Simulation summary

Within r²SCAN+rVV10, a C atom (in a molecule with no bond to the surface; bonded to 3 H and C; one of 2 alike) of intact adsorbed iPrOH on (2×1)-reconstructed Si(100) surface with one Si–OH and one Si–H per dimer, all Si–OH on the same side of the row (coverage 0.85 per nm²) is found to have a bond length C-H of 1.09 Å, a bond length C-C of 1.51 Å and a height above the adsorbate-free surface's top heavy atom of 2.3 Å.
Within r²SCAN+rVV10, a C atom (in a molecule with no bond to the surface; bonded to 2 H, C and I) of intact adsorbed EtI on amorphous SiO₂ surface with OH at an areal density of 4.1 nm⁻² (coverage 0.69 per nm²) (remark: one small patch, and a learned potential made the glass; the surface is metastable, as it has a lower form) is found to have a bond length C-H of 1.09 Å, a bond length C-C of 1.50 Å, a bond length C-I of 2.19 Å and a height above the adsorbate-free surface's top heavy atom of -1.3 Å.
Within r²SCAN+rVV10, a C atom (in CH3Ga; bonded to 3 H and Ga) of reacted GaMe3 (split into CH3Ga (on O) and 2 × CH3 (on Al)) on bare, unpassivated (0001) surface of the α polymorph of Al₂O₃ (coverage 0.73 per nm²) (remark: other products may be lower) is found to have a bond length C-H of 1.09 Å, a bond length C-Ga of 1.92 Å and a height above the adsorbate-free surface's top heavy atom of 3.0 Å.